First-principles data

r2SCAN + spin-orbit coupling gives free carriers (electrons) in Na3H5Se4O16 in P-1, triclinic a largest ratio of power factor to scattering time at room temperature of 3.2 ×10¹⁰ W/(m K² s), a largest ratio of power factor to scattering time at 600 K of 8.9 ×10¹⁰ W/(m K² s) and a largest ratio of power factor to scattering time at 900 K of 15 ×10¹⁰ W/(m K² s).

HSE06 + spin-orbit coupling gives free carriers (electrons) in Cu2HgGeTe2Se2 in C2, monoclinic a largest ratio of power factor to scattering time at room temperature of 3.6 ×10¹⁰ W/(m K² s), a largest ratio of power factor to scattering time at 600 K of 12 ×10¹⁰ W/(m K² s) and a largest ratio of power factor to scattering time at 900 K of 22 ×10¹⁰ W/(m K² s).